First-principles data

Task: estimate the PBEsol+DMFT result for vanadium replacing Cr in rhombohedral Ta₂CrFe₃ (R-3m) (site fraction 1/4).
Answer: largest lasting moment of a d shell in the paramagnet 0.441 μB and largest instantaneous moment of a d shell 1.961 μB

Q: What does DFT (r2SCAN) give for rhombohedral MgYPt₄Al₂ (R-3m)?
A: The volume is 17 Å³ per atom.